DFT results

compound, symmetry, system, theory, result
MgBeSn₂As₄, No. 82, -, "HSE06 with spin-orbit coupling where it matters, over all directions", electron effective mass 0.19 m0
MgZn₃O₄, No. 31, temperature: 300, r²SCAN, "lattice contribution to the thermal conductivity at 300 K, maximized over direction (Boltzmann equation, r2SCAN functional) 30.35 W/mK; average lattice thermal conductivity κL at 300 K without isotope scattering (Boltzmann transport equation, r2SCAN) 29.16 W/mK; four-phonon scattering fraction for heat-carrying modes at 300 K from the Boltzmann transport equation with r2SCAN 7.8 %; phonon mean free path at 50% cumulative lattice thermal conductivity at 300 K (BTE, r2SCAN) 133.0 nm; phononic thermal conductivity κph parallel to the crystallographic a axis at 300 K from the BTE at the r2SCAN level 26.08 W/mK; lattice contribution to the thermal conductivity along b at 300 K (Boltzmann transport, r2SCAN meta-GGA) 25.27 W/mK"